Task: estimate the DFT (r2SCAN) result for LaIr2SnSi (I4mm) (on the lattice of LaIr2GeSi).
Answer: mean distance to the nearest neighbour 2.558 Å and mean distance from the Sn site to its 5 nearest neighbours 2.608 Å

Q: What does DFT (PBEsol) give for Li9BiSb2 (Immm)?
A: The hole mass (harmonic mean over directions) is 0.252 m_e.